V6IrSi [Pm-3, #200], double counting: fixed, kelvin: 600 by r²SCAN+DMFT at 600 K with a fixed double counting -> relative DMFT spectral weight of the magnetic ions at the poorer gap edge (taken as 0 for no gap or a gap set by a wide band) 0.00 %
Cu3MoO6 [Pa-3, #205], double counting: following, kelvin: 600 by r²SCAN+DMFT at 600 K -> relative DMFT spectral weight of the magnetic ions at the poorer gap edge (taken as 0 for no gap or a gap set by a wide band) 43 %